Simulation summary

- tetragonal Ti8Mo2NiPt intermetallic (I4/mmm): DFT (LDA) (remark: doubtful: it includes the strain energy of another functional's geometry) mixing energy relative to Ti4MoNi and Ti4MoPt in the P4/mmm structure -3.932 meV per atom